Computed values

## BiInY₆CO (F4̄3m, No. 216)
AM05 results
remark: doubtful: it includes the strain energy of another functional's geometry
mixing energy relative to Y₆InBiO₂ and Y₆InBiC₂ in the Fm3̄m structure: -23.24 meV atom⁻¹